According to transition-state theory on HSE06-D3(BJ)//r2SCAN+rVV10, the reaction [C2H6N]* + MoCl5 → Cl* + [C2H6N]MoCl4 at a full inhibitor layer of (dimethylamino)trimethylsilane (bound by SiMe3(NMe2) → SiC3H9* + C2H6N*; 0.7 per nm²) on dried amorphous SiO2, with strained, exposed Si and 1.4 free OH per nm² (1.45 nm² cell, gas at 10 Pa) (remark: not checked against measurements; one patch of a glass that a learned potential made; the slab has a lower form; with estimated vibrations) has an Arrhenius parameter E_a for the rate constant from the adsorbed state at 400 °C of 1.58 eV, a log k (base 10, k in s⁻¹) for the surface reaction from the adsorbed state at 400 °C of -0.2, a log10(k_rev/s⁻¹) at 400 °C of 0.9 and a log10 γ (γ = reaction probability per collision) at 400 °C of -10.4.

According to transition-state theory on optB88-vdW//r2SCAN+rVV10, the reaction SiMe3(NMe2) → SiMe3* + NMe2* (SiMe3(NMe2) = (dimethylamino)trimethylsilane) on bare amorphous HfO2 substrate (surface cell area 1.19 nm², p = 10 Pa) (remark: r2SCAN+rVV10 missed its lab check on sticking probabilities; a lower path may exist; one patch of a glass that a learned potential made) has an Arrhenius parameter E_a for the rate constant from the adsorbed state at 250 °C of 0.86 eV, a log k (base 10, k in s⁻¹) for the surface reaction from the adsorbed state at 250 °C of 2.9, a log10(k_rev/s⁻¹) at 250 °C of -5.3 and a log10 γ (γ = reaction probability per collision) at 250 °C of -0.6.

According to transition-state theory on optB88-vdW//r2SCAN+rVV10, the reaction Hf(NMe2)4 → C8H23HfN4* + H* (by C-H scission; Hf(NMe2)4 = tetrakis(dimethylamido)hafnium) at a full inhibitor layer of acetylacetone (enol) (bound by Hacac → C5H7O2* + ½ H2; 2.7 per nm²) on W(110) (clean surface) (surface cell area 1.48 nm², p = 10 Pa) (remark: not checked against measurements; an unconfirmed saddle; with estimated vibrations) has an Arrhenius parameter E_a for the rate constant from the adsorbed state at 250 °C of 1.67 eV, a log k (base 10, k in s⁻¹) for the surface reaction from the adsorbed state at 250 °C of -7.6 and a log10 γ (γ = reaction probability per collision) at 250 °C of -18.8.

According to transition-state theory on r2SCAN+rVV10, the reaction MoO2(acac)2 → C10H13MoO6* + H* (by C-H scission; MoO2(acac)2 = bis(acetylacetonato)dioxomolybdenum) at a full inhibitor layer of bis(dimethylamino)dimethylsilane (bound by SiMe2(NMe2)2 → SiC6H17N2* + ½ H2; 2.0 per nm²) on Mo(110) (clean surface) (surface cell area 1.54 nm², p = 10 Pa) (remark: not checked against measurements; the adsorbed precursor is ionized, so this holds only at about one per cell; the inhibitors move aside, over an unknown barrier; with estimated vibrations) has an Arrhenius parameter E_a for the rate constant from the adsorbed state at 250 °C of 0.81 eV, a log10 of the pre-exponential factor for the reaction from the adsorbed state in s⁻¹ at 250 °C of 9.4 and a log k (base 10, k in s⁻¹) for the surface reaction from the adsorbed state at 250 °C of 1.6.

According to transition-state theory on rev-vdW-DF2//r2SCAN+rVV10, the reaction [C4H9S]* + Ta(NMe2)5 → NMe2* + [C4H9S]Ta(NMe2)4 (Ta(NMe2)5 = pentakis(dimethylamido)tantalum) at a full inhibitor layer of butanethiol (bound by BuSH → C4H9S* + ½ H2; 6.1 per nm²), less one molecule per cell, on bare Cu(111) (1.48 nm² cell, gas at 10 Pa) (remark: not checked against measurements; a surface atom is drawn up, over an unknown barrier; an inhibitor lifts off the surface, over an unknown barrier; from a constrained structure, not a true saddle; includes a rearrangement of the surface; the top may be a constrained point on the way into the layer; with estimated vibrations) has an Arrhenius parameter E_a for the rate constant from the adsorbed state at 250 °C of 2.53 eV, a log k (base 10, k in s⁻¹) for the surface reaction from the adsorbed state at 250 °C of -10.3 and a log10 γ (γ = reaction probability per collision) at 250 °C of -26.3.

At the transition-state theory on optB88-vdW//r2SCAN+rVV10 level, the reaction Ru(dmbd)(CO)3 → Ru(dmbd)(CO)2* + CO* (Ru(dmbd)(CO)3 = tricarbonyl(2,3-dimethylbutadiene)ruthenium) at a full inhibitor layer of (dimethylamino)trimethylsilane (bound by SiMe3(NMe2) → SiC5H14N* + ½ H2; 1.9 per nm²), less one molecule per cell, on bare Ru(0001) (1.57 nm² cell, gas at 10 Pa) (remark: not checked against measurements; from a constrained structure, not a true saddle; with estimated vibrations) shows an Arrhenius parameter E_a for the rate constant from the adsorbed state at 250 °C of 0.15 eV, a log k (base 10, k in s⁻¹) for the surface reaction from the adsorbed state at 250 °C of 11.6, a log10(k_rev/s⁻¹) at 250 °C of 8.5 and a log10 of the site-normalised forward rate (s⁻¹) at 250 °C, reverse step neglected of 4.1.

According to transition-state theory on optB88-vdW//r2SCAN+rVV10, the reaction O-H* + MoCl5 → O-MoCl4* + HCl at a full inhibitor layer of acetic acid (bound by AcOH + OH* → C2H3O2* + H2O; 5.4 per nm²), less one molecule per cell, on amorphous Al2O3 surface with an OH density of 7.2 nm⁻² (surface cell area 1.11 nm², p = 10 Pa) (remark: not checked against measurements; a surface atom is drawn up, over an unknown barrier; from a constrained structure, not a true saddle; one patch of a glass that a learned potential made; the reference layer relaxed to a lower form; the slab has a lower form; the top may be a constrained point on the way into the layer; with estimated vibrations) has an Arrhenius parameter E_a for the rate constant from the adsorbed state at 400 °C of 2.51 eV, a log k (base 10, k in s⁻¹) for the surface reaction from the adsorbed state at 400 °C of -5.6, a log10(k_rev/s⁻¹) at 400 °C of -0.4 and a log10 γ (γ = reaction probability per collision) at 400 °C of -15.9.

According to transition-state theory on rev-vdW-DF2//r2SCAN+rVV10, the reaction N-H* + MoO2Cl2 → N-MoO2Cl* + HCl at a full inhibitor layer of trichloro(propyl)silane (bound by Si(nPr)Cl3 + H* → SiC3H7Cl2* + HCl; 2.6 per nm²) on amorphous Si3N4 with 4.3×10¹⁴ cm⁻² NH2 and 4.3×10¹⁴ cm⁻² NH (surface cell area 1.16 nm², p = 10 Pa) (remark: not checked against measurements; from a constrained structure, not a true saddle; its edge-sharing tetrahedra may be unusually reactive; one patch of a glass that a learned potential made; the products lie above the transition state; the slab has a lower form; with estimated vibrations) has an Arrhenius parameter E_a for the rate constant from the adsorbed state at 400 °C of 1.01 eV, a log k (base 10, k in s⁻¹) for the surface reaction from the adsorbed state at 400 °C of 4.8 and a log10 γ (γ = reaction probability per collision) at 400 °C of -9.4.

According to transition-state theory on rev-vdW-DF2//r2SCAN+rVV10, the reaction [C2H3O2]* + MoCp2H2 → H* + [C2H3O2]MoH(C5H5)2* (MoCp2H2 = bis(cyclopentadienyl)dihydridomolybdenum) at a full inhibitor layer of acetic acid (bound by AcOH → C2H3O2* + ½ H2; 5.6 per nm²), less one molecule per cell, on TiN (100), bare (surface cell area 1.78 nm², p = 10 Pa) (remark: not checked against measurements; from a constrained structure, not a true saddle; the constraint may raise the top; with estimated vibrations) has an Arrhenius parameter E_a for the rate constant from the adsorbed state at 250 °C of 3.54 eV, a log k (base 10, k in s⁻¹) for the surface reaction from the adsorbed state at 250 °C of -21.8 and a log10 of the site-normalised forward rate (s⁻¹) at 250 °C, reverse step neglected of -26.2.

At the transition-state theory on optB88-vdW//r2SCAN+rVV10 level, the reaction Ru(cymene)(chd) → Ru(cymene)* + chd (Ru(cymene)(chd) = (1,3-cyclohexadiene)(p-cymene)ruthenium) on Si(100)-(2×1):H with one H per dimer atom (surface cell area 1.18 nm², p = 10 Pa) (remark: r2SCAN+rVV10 missed its lab check on sticking probabilities; a lower path may exist; crowded by its periodic images) shows an Arrhenius parameter E_a for the rate constant from the adsorbed state at 250 °C of 1.36 eV, a log k (base 10, k in s⁻¹) for the surface reaction from the adsorbed state at 250 °C of -0.1 and a log10 γ (γ = reaction probability per collision) at 250 °C of -9.5.

According to transition-state theory on rev-vdW-DF2//r2SCAN+rVV10, the reaction C4H10O3P* + H2 → BuPO3H2 + H* at a full inhibitor layer of butylphosphonic acid (bound by BuPO3H2 + OH* → PC4H10O3* + H2O; 4.7 per nm²) on amorphous Ta2O5 surface with an OH density of 4.7 nm⁻² (surface cell area 1.27 nm², p = 10 Pa) (remark: r2SCAN+rVV10 missed its lab check on layers' densities and losses; one patch of a glass that a learned potential made; the reference surface relaxed to a lower form; the slab has a lower form) has an Arrhenius parameter E_a for the rate constant from the adsorbed state at 250 °C of 0.81 eV, a log k (base 10, k in s⁻¹) for the surface reaction from the adsorbed state at 250 °C of 3.5, an Arrhenius activation energy for desorption of the gaseous product at 250 °C of 1.77 eV, a log10 of the desorption rate constant of the gaseous product in s⁻¹ at 250 °C of 4.4 and a log10 γ (γ = reaction probability per collision) at 250 °C of -18.2.

At the transition-state theory on HSE06-D3(BJ)//r2SCAN+rVV10 level, the reaction O-H* + HfCl4 → O-HfCl3* + HCl at a full inhibitor layer of 3-hexyne (bound by hexyne + H* → C6H11*; 2.7 per nm²), less one molecule per cell, on amorphous TiO2 with 4.1 OH per nm² (1.46 nm² cell, gas at 10 Pa) (remark: not checked against measurements; an unconfirmed saddle; one patch of a glass that a learned potential made; with estimated vibrations) shows an Arrhenius parameter E_a for the rate constant from the adsorbed state at 250 °C of 1.07 eV, a log k (base 10, k in s⁻¹) for the surface reaction from the adsorbed state at 250 °C of 2.8 and a log10 γ (γ = reaction probability per collision) at 250 °C of 0.0.